DFT results

Q: What does r2SCAN+U give for ZnNi4O5 (C2/m)?
A: The lowest optical vibration at Γ in either order is 138 cm⁻¹ and the spin-phonon shift at Γ is 29 cm⁻¹.

Q: What does r2SCAN+U+rVV10 give for WCl3 (P6_3/mcm)?
A: The lowest optical vibration at Γ in either order is 78 cm⁻¹ and the spin-phonon shift at Γ is 74 cm⁻¹.

Q: What does r2SCAN+U+rVV10 give for K3W2Cl9 (P63/m)?
A: The lowest optical vibration at Γ in either order is -17 cm⁻¹.

Task: estimate the r2SCAN+U result for KNaMo2O4 (P6_3/mmc).
Answer: lowest optical vibration at Γ in either order 43 cm⁻¹ and spin-phonon shift at Γ 17 cm⁻¹